First-principles data

PET-OMat-S (machine-learned potential) gives the (001) face of B1 cesium iodide (7.8 Å film) a surface energy of 0.1 J/m².
SevenNet-l3i5+D3(BJ) (machine-learned potential) gives the (100) surface of BiSbSe3 (Pnma) (11.6 Å film) a surface energy of 0.3 J/m².
PBEsol gives the (010) face of ordered In0.5Sc0.5N (Pna2_1, no. 33) (7.0 Å film) a surface energy of 1.5 J/m².
r2SCAN+rVV10 predicts that the (001) surface of Cr2TiS4 (C2/m) (10.6 Å film) (remark: doubtful: it includes the strain energy of another functional's geometry) has a surface energy of 1.4 J/m².
PBEsol predicts that the (001) face of AgAs2 (Pnnm, no. 58) (6.8 Å film) (remark: doubtful: it includes the strain energy of another functional's geometry) has a surface energy of 0.8 J/m².
PBEsol predicts that the (100) face of ordered Hf0.5Ti0.5O2 (Pmn2_1, no. 31) (7.8 Å film) (remark: doubtful: it includes the strain energy of another functional's geometry) has a surface energy of 0.5 J/m².
AM05 gives the (0001) face of C40 chromium disilicide (8.4 Å film) (remark: doubtful: it includes the strain energy of another functional's geometry) a surface energy of 2.3 J/m².
revTPSS gives the (001) face of cubic CsO4Cl (F-43m, no. 216) (12.1 Å film) (remark: doubtful: it includes the strain energy of another functional's geometry) a surface energy of 0.0 J/m².